a-InGaZnO4 model prepared by cooling at 3 K/ps, Zn atom (bonded to 4 O at 1.89 to 2.02 Å), defect-free, quenched sample 1 by r2SCAN with semicore states (remark: such values missed their lab check; a learned potential made the glass) → ⁶⁷Zn quadrupolar coupling constant C_Q -12.1 MHz
amorphous multicomponent oxide with In, Ga and Zn cations in a mole ratio of 1:3:6, Zn atom (bonded to 3 O at 1.86 to 2.01 Å), defect-free, quenched sample 1 by r2SCAN with semicore states (remark: such values missed their lab check; a learned potential made the glass) → ⁶⁷Zn quadrupolar coupling constant C_Q 47.2 MHz
amorphous In-Zn oxide (In:Zn = 1:3), Zn atom (bonded to 4 O; 3.25 Å from the defect) at an O vacancy (charge 0; the missing O was bonded to 1 In and 3 Zn; nearest metals Zn at 1.6 Å, Zn at 1.8 Å, In at 1.9 Å, Zn at 3.1 Å and Zn at 3.2 Å) by r²SCAN (remark: such values missed their lab check; a learned potential made the glass; it may ionize in a larger cell) → ⁶⁷Zn quadrupolar coupling constant C_Q 15.3 MHz, ηQ 0.47
amorphous GaZnO_x (Ga/Zn = 1/5), Zn atom (bonded to 4 O at 1.86 to 2.06 Å), defect-free, quenched sample 2 by LAK on r2SCAN geometries (remark: such values missed their lab check; a learned potential made the glass) → ⁶⁷Zn quadrupolar coupling constant C_Q 27.3 MHz
amorphous multicomponent oxide with In, Ga and Zn cations in a mole ratio of 1:1:4, Zn atom (neighbours O at 1.96, 1.97 and 2.08 Å; H at 1.65 Å; nearest metal Zn at 2.87 Å; 1.65 Å from the defect) at interstitial H (charge -1; as H on metal; nearest metals Zn at 1.7 Å, In at 2.0 Å, Zn at 2.4 Å, Zn at 3.1 Å and Ga at 3.3 Å) by r²SCAN (remark: such values missed their lab check; a learned potential made the glass; usually not the lowest form at this charge; the sign means little, as η is near 1) → ⁶⁷Zn quadrupolar coupling constant C_Q 21.8 MHz, ηQ 0.88
amorphous multicomponent oxide with In, Ga and Zn cations in a mole ratio of 1:3:2, Zn atom (bonded to 4 O; 2.55 Å from the defect) at interstitial H (charge -1; as a hydroxyl; nearest metals Ga at 2.4 Å, Zn at 2.5 Å, In at 3.1 Å, Ga at 3.4 Å and Zn at 3.7 Å) by HSE06 on r2SCAN geometries (remark: such values missed their lab check; a learned potential made the glass; it may ionize in a larger cell; metals trap two of the electrons, and in HSE06 such forms are almost never as stable as charge +1) → ⁶⁷Zn quadrupolar coupling constant C_Q 16.6 MHz
amorphous In-Zn oxide (In:Zn = 2:1), Zn atom (bonded to 4 O at 1.91 to 2.12 Å), defect-free, quenched sample 1 by HSE06 on r2SCAN geometries (remark: such values missed their lab check; a learned potential made the glass) → ⁶⁷Zn quadrupolar coupling constant C_Q 21.6 MHz
amorphous In-Ga-Zn oxide (In:Ga:Zn = 2:1:1), Zn atom (bonded to 4 O; 3.01 Å from the defect) at an O vacancy holding one H (charge +1; as H on metal; the missing O was bonded to 1 Ga and 2 Zn; nearest metals Ga at 1.9 Å, Zn at 2.0 Å, Zn at 2.8 Å, Zn at 3.0 Å and Zn at 3.3 Å) by r²SCAN (remark: such values missed their lab check; a learned potential made the glass) → ⁶⁷Zn quadrupolar coupling constant C_Q -19.0 MHz, ηQ 0.72
amorphous In-Ga-Zn oxide (In:Ga:Zn = 2:2:1), Zn atom (bonded to 4 O at 1.90 to 2.02 Å), defect-free, quenched sample 5 by HSE06 on r2SCAN geometries (remark: such values missed their lab check; a learned potential made the glass) → ⁶⁷Zn quadrupolar coupling constant C_Q -14.4 MHz
amorphous InZnO_x (In/Zn = 1/1), Zn atom (bonded to 4 O; 3.50 Å from the defect) at an O vacancy (charge 0; the missing O was bonded to 4 In; nearest metals In at 1.9 Å, In at 2.1 Å, In at 2.2 Å, In at 2.4 Å and Zn at 3.5 Å) by HSE06 on r2SCAN geometries (remark: such values missed their lab check; a learned potential made the glass; it may ionize in a larger cell) → ⁶⁷Zn quadrupolar coupling constant C_Q 25.5 MHz
amorphous multicomponent oxide with In, Ga and Zn cations in a mole ratio of 1:1:2, Zn atom (bonded to 4 O; 3.09 Å from the defect) at interstitial H (charge +1; as a hydroxyl; nearest metals Zn at 2.3 Å, Ga at 2.4 Å, Ga at 2.7 Å, Zn at 2.9 Å and Zn at 3.1 Å) by r²SCAN (remark: such values missed their lab check; a learned potential made the glass; includes a lasting rearrangement of the glass) → ⁶⁷Zn quadrupolar coupling constant C_Q 19.9 MHz, ηQ 0.57
amorphous In-Ga-Zn oxide (In:Ga:Zn = 3:1:1), Zn atom (bonded to 5 O at 1.92 to 2.28 Å), defect-free, quenched sample 1 by r2SCAN with semicore states (remark: such values missed their lab check; a learned potential made the glass) → ⁶⁷Zn quadrupolar coupling constant C_Q -22.3 MHz
amorphous multicomponent oxide with In, Ga and Zn cations in a mole ratio of 3:1:2, Zn atom (bonded to 3 O; to 4 O without the defect; 2.43 Å from the defect) at an O vacancy holding one H (charge -1; as H on metal; the missing O was bonded to 1 In, 1 Ga and 2 Zn; nearest metals Zn at 1.9 Å, Ga at 1.9 Å, Zn at 2.4 Å, In at 3.2 Å and Ga at 3.4 Å) by LAK on r2SCAN geometries (remark: such values missed their lab check; a learned potential made the glass; it may ionize in a larger cell; metals trap two of the electrons, and in HSE06 such forms are almost never as stable as charge +1) → ⁶⁷Zn quadrupolar coupling constant C_Q 50.9 MHz
amorphous In-Ga-Zn oxide (In:Ga:Zn = 4:2:3), Zn atom (bonded to 5 O at 1.92 to 2.25 Å), defect-free, quenched sample 6 by LAK on r2SCAN geometries (remark: such values missed their lab check; a learned potential made the glass) → ⁶⁷Zn quadrupolar coupling constant C_Q -17.0 MHz
amorphous In-Ga-Zn oxide (In:Ga:Zn = 5:1:3), Zn atom (bonded to 4 O; 2.61 Å from the defect) at an O vacancy holding one H (charge +1; as H on metal; the missing O was bonded to 3 In and 1 Zn; nearest metals In at 1.9 Å, In at 2.5 Å, In at 2.5 Å, Zn at 2.6 Å and In at 3.3 Å) by LAK on r2SCAN geometries (remark: such values missed their lab check; a learned potential made the glass; includes a lasting rearrangement of the glass; the sign means little, as η is near 1) → ⁶⁷Zn quadrupolar coupling constant C_Q 31.4 MHz
amorphous GaZnO_x (Ga/Zn = 1/2), Zn atom (bonded to 4 O; 3.93 Å from the defect) at interstitial H (charge +1; as a hydroxyl; nearest metals Ga at 2.4 Å, Zn at 2.4 Å, Zn at 2.4 Å, Zn at 2.7 Å and Zn at 2.9 Å) by r²SCAN (remark: such values missed their lab check; a learned potential made the glass; includes a lasting rearrangement of the glass) → ⁶⁷Zn quadrupolar coupling constant C_Q -26.0 MHz, ηQ 0.59
amorphous multicomponent oxide with In, Ga and Zn cations in a mole ratio of 10:1:1, Zn atom (bonded to 4 O at 1.97 to 2.06 Å), defect-free, quenched sample 2 by LAK on r2SCAN geometries (remark: such values missed their lab check; a learned potential made the glass) → ⁶⁷Zn quadrupolar coupling constant C_Q -5.8 MHz
amorphous In-Ga-Zn oxide (In:Ga:Zn = 5:1:6), Zn atom (bonded to 4 O; 3.75 Å from the defect) at an O vacancy holding one H (charge +1; as H on metal; the missing O was bonded to 1 In, 1 Ga and 2 Zn; nearest metals Zn at 1.9 Å, In at 2.0 Å, Ga at 2.9 Å, Zn at 3.5 Å and Zn at 3.6 Å) by LAK on r2SCAN geometries (remark: such values missed their lab check; a learned potential made the glass; includes a lasting rearrangement of the glass) → ⁶⁷Zn quadrupolar coupling constant C_Q 18.9 MHz